Calculated properties

[MACE-MPA-0 (machine-learned potential)] YRh2NiB in P4/mmm: lowest q = 0 optical phonon frequency ν_opt (minus sign if imaginary) = 81.46 1/cm
[WC] Nb6SbAl in Pm-3: DOS within ~0.2 eV of EF = 1.377 states/eV per atom
[SOGGA] PtSi2 in Fm-3m: V/N = 15.7 Å³ per atom
[TM] KGaSnS4 in I-4, +1.5% biaxial strain in the (001) plane, other dimensions held: calculated smallest valence-to-conduction band gap at the same k-point = 2.607 eV [observed: unstrained KGaSnS4 (cubic, Pa-3): band gap 2.1 eV]
[r2SCAN] BaRuTe in P-6m2: D_calc = 6.973 g/cm³, avg. NN distance rNN = 2.926 Å, unit cell dimension a = 4.485 Å, cell length c = 5.004 Å, average distance from the Ru site to its 3 nearest neighbors = 2.589 Å
[PBEsol] MnInCd in Pmmm: ΔHf = 0.22 eV per atom
[PBEsol] Rb2MgI4 in I4/mmm: V/N = 42.5 Å³ per atom
[PET-MAD-S 1.6 (machine-learned potential)] YAsO3 in R3m: Voigt–Reuss–Hill shear modulus = 22.04 GPa, E_Hill = 60.21 GPa, elastic constant C11 = 146.5 GPa, elastic constant C12 = 95.18 GPa, elastic constant C13 = 51.51 GPa, elastic constant C33 = 69.04 GPa
[PBEsol+SOC] MgPd3Co2 in P-3m1: DOS within ~0.2 eV of EF = 1.397 states/eV per atom, highest spin moment of any atom = 1.922 μB, maximum absolute local orbital moment = 0.177 μB
[optPBE-vdW] RhAl in P42/mmc: DOS within ~0.2 eV of EF = 0.695 states/eV per atom
[PBEsol] ZnSiO3 in R32 (remark: doubtful): lattice thermal conductivity parallel to c (300 K) = 7.771 W/m·K
[LAK] MgMoIr2 in P4/mmm: DOS within ~0.2 eV of EF = 0.515 states/eV per atom, mean Fermi speed = 6.410 10⁵ m/s
[PBEsol] CuBiW2O8 in P1, +1% biaxial strain in the (001) plane: lowest q = 0 optical phonon frequency ν_opt (minus sign if imaginary) = 29.32 1/cm, mean electronic dielectric constant ε∞ = 6.635, n∞ (orientational average) = 2.576
[HSE03] HfZrNbTe6 in P3m1: DOS within ~0.2 eV of EF = 0.383 states/eV per atom
[PBEsol] CrCoGe in P63/mmc: lowest q = 0 optical phonon frequency ν_opt (minus sign if imaginary) = 91.23 1/cm
[PBEsol] TaMo2 in P4/mmm: V/N = 16.0 Å³ per atom